Formula & Symmetry & Method & Remark & Result \\
\hline
MoSb2Sc6 & P-62m, hexagonal & DFT-r2SCAN & - & density of electronic states at εF 0.40 per eV per atom \\
K3Pm2TmTe6 & C2/m & DFT-HSE06 & 4f levels left out & calculated minimum direct band gap 2.52 eV; calculated electronic band gap Eg with SOC included 1.59 eV; calculated lowest direct energy gap with spin–orbit effects 2.40 eV \\
Au2F8Sr & I422, tetragonal & r²SCAN+SOC & - & valence-band spin-splitting energy 2 meV; spin-orbit-induced spin splitting in the conduction band 0.00 meV \\
CS3Se2Y6 & C2/m, monoclinic & DFT-r2SCAN & - & occupied S 3p band centre relative to EF -5.28 eV \\